isolated neutral Rb–Tl atom pair, lowest electronic state found, relative to the separated-atom limit by scalar-relativistic MP2 (remark: not checked against measurements) → two-body interaction energy at 1 Å separation 269.8 eV
isolated neutral K–Y atom pair, lowest electronic state found, relative to the separated-atom limit by scalar-relativistic CCSD(T) (remark: not checked against measurements) → two-body interaction energy at 0.4 Å separation 2604.4 eV, two-body interaction energy at 0.45 Å separation 1847.4 eV, two-body interaction energy at 0.5 Å separation 1351.8 eV, two-body interaction energy at 0.6 Å separation 789.1 eV, two-body interaction energy at 0.7 Å separation 496.9 eV, two-body interaction energy at 0.8 Å separation 322.6 eV
an isolated pair of neutral Ru and Xe atoms, lowest electronic state found, relative to the separate atoms by scalar-relativistic PBE0 (remark: not checked against measurements) → two-body interaction energy at 1.4 Å separation 50.87 eV, two-body interaction energy at 1.5 Å separation 33.60 eV, two-body interaction energy at 1.6 Å separation 22.31 eV, two-body interaction energy at 1.8 Å separation 9.566 eV, two-body interaction energy at 2 Å separation 3.952 eV, two-body interaction energy at 2.2 Å separation 1.645 eV
an isolated pair of neutral Cl atoms, lowest electronic state found, relative to the separate atoms by scalar-relativistic r2SCAN (remark: not checked against measurements) → two-body interaction energy at 1 Å separation 77.14 eV, two-body interaction energy at 1.1 Å separation 46.86 eV, two-body interaction energy at 1.2 Å separation 27.61 eV, two-body interaction energy at 1.3 Å separation 15.51 eV, two-body interaction energy at 1.4 Å separation 7.964 eV, two-body interaction energy at 1.5 Å separation 3.302 eV
an isolated pair of neutral O and I atoms, lowest electronic state found, relative to the separate atoms by scalar-relativistic MP2 (remark: not checked against measurements) → two-body interaction energy at 1.1 Å separation 40.97 eV, two-body interaction energy at 1.2 Å separation 22.56 eV, two-body interaction energy at 1.3 Å separation 11.37 eV, two-body interaction energy at 1.4 Å separation 4.713 eV, two-body interaction energy at 1.5 Å separation 0.893 eV, two-body interaction energy at 1.6 Å separation -1.089 eV
isolated neutral Ar–Ge atom pair, lowest electronic state found, relative to the separated-atom limit by scalar-relativistic r2SCAN (remark: not checked against measurements) → two-body interaction energy at 0.2 Å separation 10732.1 eV, two-body interaction energy at 0.25 Å separation 6582.9 eV, two-body interaction energy at 0.3 Å separation 4251.2 eV, two-body interaction energy at 0.35 Å separation 2892.2 eV, two-body interaction energy at 0.4 Å separation 2062.3 eV, two-body interaction energy at 0.45 Å separation 1520.8 eV
isolated neutral Rb–Bi atom pair, lowest electronic state found, relative to the separated-atom limit by scalar-relativistic MP2 (remark: not checked against measurements; lacks spin-orbit coupling, which matters here) → two-body interaction energy at 1.1 Å separation 192.2 eV, two-body interaction energy at 1.2 Å separation 130.5 eV, two-body interaction energy at 1.3 Å separation 90.13 eV, two-body interaction energy at 1.4 Å separation 62.84 eV, two-body interaction energy at 1.5 Å separation 44.04 eV, two-body interaction energy at 1.6 Å separation 30.95 eV
isolated neutral Se–In atom pair, lowest electronic state found, relative to the separated-atom limit by scalar-relativistic PBE0 (remark: not checked against measurements) → two-body interaction energy at 0.8 Å separation 498.2 eV, two-body interaction energy at 0.9 Å separation 303.8 eV, two-body interaction energy at 1 Å separation 186.7 eV, two-body interaction energy at 1.1 Å separation 117.0 eV, two-body interaction energy at 1.2 Å separation 74.57 eV, two-body interaction energy at 1.3 Å separation 47.92 eV
isolated neutral Ge–Cd atom pair, lowest electronic state found, relative to the separated-atom limit by scalar-relativistic PBE0 (remark: not checked against measurements) → two-body interaction energy at 2.4 Å separation -0.614 eV
an isolated pair of neutral Fe and Ba atoms, lowest electronic state found, relative to the separate atoms by scalar-relativistic ωB97M-V (remark: not checked against measurements) → two-body interaction energy at 0.3 Å separation 8869.3 eV, two-body interaction energy at 0.35 Å separation 5971.1 eV, two-body interaction energy at 0.4 Å separation 4185.3 eV, two-body interaction energy at 0.45 Å separation 2977.4 eV, two-body interaction energy at 0.5 Å separation 2122.4 eV, two-body interaction energy at 0.6 Å separation 1145.7 eV
isolated neutral He–Rh atom pair, lowest electronic state found, relative to the separated-atom limit by scalar-relativistic r2SCAN (remark: not checked against measurements) → two-body interaction energy at 2.2 Å separation 0.190 eV, two-body interaction energy at 2.4 Å separation 0.122 eV, two-body interaction energy at 2.6 Å separation 0.080 eV, two-body interaction energy at 2.8 Å separation 0.051 eV
an isolated pair of neutral Li and Sr atoms, lowest electronic state found, relative to the separate atoms by scalar-relativistic Hartree-Fock (remark: not checked against measurements) → two-body interaction energy at 2.4 Å separation 1.287 eV, two-body interaction energy at 2.6 Å separation 0.877 eV, two-body interaction energy at 2.8 Å separation 0.570 eV, two-body interaction energy at 3 Å separation 0.261 eV
system of two uncharged Ca atoms in free space, lowest electronic state found, relative to the separated-atom limit by scalar-relativistic CCSD(T) (remark: not checked against measurements) → two-body interaction energy at 2.2 Å separation 4.018 eV, two-body interaction energy at 2.4 Å separation 3.102 eV, two-body interaction energy at 2.6 Å separation 2.275 eV, two-body interaction energy at 2.8 Å separation 1.676 eV, two-body interaction energy at 3 Å separation 1.002 eV
isolated neutral Be–Cd atom pair, lowest electronic state found, relative to the separated-atom limit by scalar-relativistic MP2 (remark: not checked against measurements) → two-body interaction energy at 0.4 Å separation 775.7 eV, two-body interaction energy at 0.45 Å separation 566.3 eV, two-body interaction energy at 0.5 Å separation 425.9 eV, two-body interaction energy at 0.6 Å separation 255.7 eV, two-body interaction energy at 0.8 Å separation 96.01 eV, two-body interaction energy at 0.9 Å separation 60.10 eV
an isolated pair of neutral N and S atoms, lowest electronic state found, relative to the separate atoms by scalar-relativistic CCSD(T) (remark: not checked against measurements) → two-body interaction energy at 0.1 Å separation 8465.5 eV, two-body interaction energy at 0.125 Å separation 5952.1 eV, two-body interaction energy at 0.15 Å separation 4409.5 eV, two-body interaction energy at 0.2 Å separation 2665.5 eV, two-body interaction energy at 0.25 Å separation 1716.4 eV, two-body interaction energy at 0.3 Å separation 1144.0 eV
isolated neutral N–Y atom pair, lowest electronic state found, relative to the separated-atom limit by scalar-relativistic Hartree-Fock (remark: not checked against measurements) → two-body interaction energy at 0.15 Å separation 9091.7 eV, two-body interaction energy at 0.2 Å separation 5310.4 eV, two-body interaction energy at 0.25 Å separation 3437.3 eV, two-body interaction energy at 0.3 Å separation 2283.3 eV, two-body interaction energy at 0.35 Å separation 1560.7 eV, two-body interaction energy at 0.4 Å separation 1099.8 eV